Simulation summary

## otherwise H-terminated Si(110), band of the bend of H bonded to two Si (one mode per cell) at the reacting site after the step SiH2Cl* → SiH* + HCl(g) (at two bonded surface atoms (Si-SiH2Cl and Si-H)), slab model with a cell area of 1.3 nm²
PBEsol results
remark: not checked against measurements; the product may have lower forms
infrared intensity (per cell, field normal to the surface): 1.7 km/mol